Crystal & Symmetry & System & Functional & Remark & Result \\
\hline
4H-SiC & P6$_3$mc & C-site Al ($\mathrm{Al_{C}}$), 4H, hexagonal C site, q=+4, 1 unpaired e⁻, Al in a vacancy–interstitial-like position, 1·10²⁰ defects per cm³, free-carrier scattering neglected, 300 K, single-mode RTA & r²SCAN + T-matrix and Boltzmann transport & this method missed its lab check on dopants that give free carriers; the defect's scattering is probably a little low; leaves out scattering by the defect's spin or reorientation; rough, as its electronic state depends on the k-points & frequency at which the cumulative κ$_L$ reaches 50% of its total 2.1 THz; phonon MFP Λ at κ$_{cum}$/κ$_L$ = 50% 1600 nm \\
hexagonal GaN & - & Ga-site Ag ($\mathrm{Ag_{Ga}}$), charge +1, spin 3/2, about C3v symmetry, nucleus: Ga with 4 N at 1.94 to 1.95 Å, 5.52 Å from the atom with the most spin, mean of 3 alike & DD-PBE0 on HSE06 geometries & - & nuclear quadrupole coupling constant (NQCC) of gallium-69 2.00 MHz; Voronoi spin population of the atom -0.001 electrons \\
AlN(0001) with 3/4 ML of F (1 ML = one per top-layer Al atom) & - & surface Al atom (bonded to F and 3 N; 1.7 Å below the adsorbate-free surface's top heavy atom; one of 3 alike) beside intact adsorbed ZnEt2, θ = 1.00 nm⁻² & r²SCAN ΔSCF on r²SCAN+rVV10 geometries & its lab check passed, but had no case like this; the slab has an unscreened polarization field; the slab's own field lowers the top's lines by roughly 0.55 eV against the substrate's; at best metastable, as a reacted form is lower; a bond of the surface opens & E$_B$(Al 2p3/2) − E$_B$(substrate Al 2p3/2) -0.34 eV; initial-state contribution to the Al 2p3/2 core-level shift relative to the substrate peak -0.74 eV \\
Co(CO)2 adsorbed on Al/Co-terminated CoAl(110) precovered with 6.6 CO per nm² & - & 0.91 nm² cell & optB88-vdW//rev-vdW-DF2 & the same calculation in rev-vdW-DF2 missed its lab check on clean surfaces; the program warned about an electronic state; the layer rearranges into a higher form than its reference, and a lower one may exist; a ligand is bound by another atom than usual & adsorption energy relative to that on the clean surface (positive = destabilized) 1.01 eV \\
interstitial Co in amorphous La$_2$O$_3$ & - & charge state +1, E$_F$ at midgap, averaged over the lowest-energy site of each cell & PBEsol on r²SCAN geometries & not checked against measurements; a learned potential made the glass; the glass settled further in some cells; this method may prefer other sites & dissolution energy relative to bulk Co 0.68 eV; solution energy relative to an isolated Co atom -5.14 eV \\
orthorhombic NiSi & Pnma & additional atom of tin, having replaced one Ni by kick-out, that Ni pushed off its site & r²SCAN & - & Bader charge on Sn 0.51 e; Sn magnetic moment 0 μB; defect relaxation volume 28.5 Å^3; minimum Sn-Ni distance 2.45 angstrom; minimum Sn-Si distance 2.54 angstrom \\
adsorbate-free Mo (110) facet & - & Si atom (bonded to 3 H and N, and to 2 Mo of the surface) of intact adsorbed SiH3(NEt2), θ = 0.89 nm⁻² & r²SCAN on r²SCAN+rVV10 geometries & at best metastable, as a reacted form is lower & atoms-in-molecules (AIM) charge on Si in the ground state 1.83 e; net Bader charge of the core-ionized silicon atom, core-hole charge included 0.92 e; number of electrons gained by the adsorbate on core-hole formation from Bader analysis, which overestimates the charge transfer 0.96 \\
single ruthenium adatom at the Co-substituted A step (square microfacet) of Ru(0001), Co in every third edge site & - & - & transition-state theory on RPBE with PBEsol's prefactor & the same calculation in r2SCAN+rVV10 missed its lab check on barriers; functionals disagree on its spin; the added element's arrangement is assumed & ledge-diffusion hop rate per path along the step bottom at 25 °C 4.9e-09 s⁻¹; ledge-diffusion hop rate per path along the step bottom at 100 °C 8.8e-05 s⁻¹; ledge-diffusion hop rate per path along the step bottom at 250 °C 6.2 s⁻¹; ledge-diffusion hop rate per path along the step bottom at 400 °C 3000 s⁻¹ \\